Task: estimate the HSE12s result for a (101̄0) slab of Nb-V compound NbV₂ [P6₃/mmc] (4.4 Å thick film).
Answer: work function 4.03 eV

Task: estimate the SevenNet-l3i5 (machine-learned potential) result for InGaAlP₃ (indium gallium aluminum phosphide) [Cmc2₁].
Answer: Θ_D (elastic) 369.5 K

Task: estimate the LAK result for SiSTe [P2₁/c].
Answer: onset energy of strong light absorption (abs. coeff. 10/μm) 2.816 eV, reflectance R at λ = 589 nm 21.68 %, index of refraction at 589 nm 2.743, extinction coefficient at 589 nm 0.000, index of refraction at 193 nm 2.231 and extinction coefficient at 193 nm 1.665

Task: estimate the r2SCAN+D3(BJ) result for Al₃GaS₄F₄ [P3m1].
Answer: theoretical bandgap 4.09 eV

Q: What does PBEsol give for a (100)-oriented LaPd₂SbP surface [P4/nmm] (6.7 Å thick film) (remark: doubtful)?
A: The N(E) within ~0.2 eV of E_F is 0.465 states/eV per atom.

Task: estimate the r2SCAN result for a (010) slab of Ta-W compound TaW [P1̄] (10.5 Å thick film).
Answer: mean NN distance 2.663 Å, slab thickness between the outermost nuclei 9.124 Å and shortest interatomic contact 2.526 Å

Task: estimate the HSE06 result for a (001)-oriented CsI₂Br surface [Pnma] (9.7 Å thick film).
Answer: surface energy γ 0.06 J m-2

Task: estimate the r2SCAN result for the La-Zn-Ga-Sn compound La₂Zn₄Ga₃Sn [P4̄m2].
Answer: N(E) within ~0.4 eV of E_F 0.264 states/eV per atom